Simulation summary

Compound & Symmetry & Case & Method & Remark & Result & experiment \\
\hline
BiCaS2Br (110) surface & C2/m, no. 12 & 7.7-Å-thick slab & HSE06 & - & calculated E_g 2.96 eV & - \\
CaPdIn & P31m & - & HSEsol & - & DOS near E_F (about ±0.4 eV) 0.405 states/eV per atom & - \\
GaIn2Pd2 & Cm, no. 8 & - & r²SCAN & - & crystal density 8.980 g/cm^3; mean distance to the closest neighbouring atom 2.646 angstrom; average distance from In to its 6 nearest neighbors 2.774 angstrom; average distance from Ga to its 6 nearest neighbors 2.810 angstrom & - \\
BaCu2Al & P63/mmc & (10-10) surface, 3.7 Å film & HSEsol & doubtful & DOS near E_F (about ±0.2 eV) 0.707 states/eV per atom & - \\
Bi2Rh3Se2 & C2/m, no. 12 & P-on-Se substitution (P_{Se}), 25% P doping & r²SCAN & - & lattice constant a 11.45 angstrom; cell parameter along the b axis 8.374 angstrom; c-axis length 8.286 angstrom; mean dopant-site bond length (CN = 3) 2.282 angstrom; ΔV_atom/V_atom -2.193 % & - \\
Ni5Sb2 & P-1, no. 2 & Mn-on-Ni substitution (Mn_{Ni}) (site 3 of 4), sublattice concentration 1/20 & r²SCAN & - & DOS near E_F (about ±0.4 eV) 0.699 states/eV per atom; spin polarization P close to the Fermi level -4.59 %; net μ_spin per cell 4.604 μ_B; maximum local spin moment 3.814 μ_B & - \\
Sc5Si3 & P63/mcm, no. 193 & In-on-Si substitution (In_{Si}), sublattice concentration 1/12 & rMS-RPBEl & - & DOS near E_F (about ±0.4 eV) 0.640 states/eV per atom & - \\
Sc2AsSb & C2/m, no. 12 & - & r²SCAN+SOC & - & cell volume per atom 22.8 A^3/atom & - \\
HfZr4Zn5 & P4/mmm & - & SOGGA & - & DOS near E_F (about ±0.2 eV) 0.252 states/eV per atom & - \\
Cs2KIrH6 & Fm-3m & - & PET-MAD-S 1.6 (machine-learned potential) & - & longitudinal acoustic velocity (polycrystalline average) 2.963 km s⁻¹; transverse acoustic velocity v_T in polycrystalline form 1.709 km s⁻¹; Debye characteristic temperature from elastic data 217.3 K & - \\
V2NbTa3C6 & P3m1, no. 156 & - & HSE06 & - & DOS near E_F (about ±0.4 eV) 0.303 states/eV per atom & - \\
KCsTeCl4I2 & I-4m2, no. 119 & - & HSE06 & doubtful: it includes the strain energy of another functional's geometry & mixing energy relative to Cs2TeCl4I2 and K2TeCl4I2 in the I4/mmm structure 2.923 meV atom⁻¹ & - \\
Rh2AgZn3 & Cmmm & neutral Ag-on-Zn antisite (14-fold site), 24-atom cell & r²SCAN & - & DOS near E_F (about ±0.4 eV) 0.232 states/eV per atom & - \\
SO3 & P21/c, no. 14 & Si-on-S substitution (Si_{S}), sublattice concentration 1/8 & rVV10 & - & net μ_spin per cell 2 μ_B; maximum local spin moment 0.780 μ_B & - \\
zinc-blende CdTe & F-43m, no. 216 & - & r²SCAN & - & lattice constant a 6.557 angstrom & a = 6.46 Å (diamond-like) \\
Sn3Mn2O8 (100) surface & C2/m, no. 12 & 10.0-Å-thick slab & PBEsol & - & work function Φ 4.39 eV & - \\
In2STe2 (100) surface & Imm2, no. 44 & 4.4-Å-thick slab & EV93 & - & IP 5.23 eV & - \\
Zn6Hg3CdS10 & Pm, no. 6 & - & PBEsol & - & electron band mass 0.10 mₑ & - \\
V4MoIr5 & P4/mmm & (101) surface, 10.8 Å film & r²SCAN & doubtful: the cells may differ in a second way, such as a distortion that only some of them made, so their differences needn't come from the stated change & surface energy 2.94 J m⁻² & - \\
KH4F5 & C2/c & - & HSE06 & - & calculated largest energy gap near the Fermi level 9.793 eV; calculated HOMO-LUMO energy gap ΔE_HL 9.793 eV & - \\
Mo7Ti & R-3m, no. 166 & neutral vacancy on the Mo sublattice (V_{Mo}) (site 3 of 3), Ti-rich environment, 32 atoms per supercell & r²SCAN+SOC & doubtful: it includes the strain energy of another functional's geometry & formation enthalpy 3.89 eV & - \\
Pb2CdTe3 & Immm & neutral Cd vacancy, 30-atom cell & HSE06 & - & calculated largest energy gap near the Fermi level 0.297 eV; calculated HOMO-LUMO energy gap ΔE_HL 0.000 eV & - \\
Ti3HfO8 & Cm, no. 8 & neutral vacancy on the O sublattice (V_{O}) (site 1 of 8), periodic cell with 36 atoms & HSE06 & - & calculated HOMO-LUMO energy gap ΔE_HL 0.408 eV & - \\
CoPtCu & I4mm & - & PBEsol & - & C12 114.5 GPa; C13 183.3 GPa; C33 250.0 GPa; C44 131.4 GPa; maximum local spin moment 1.806 μ_B; ν_VRH 0.308 & - \\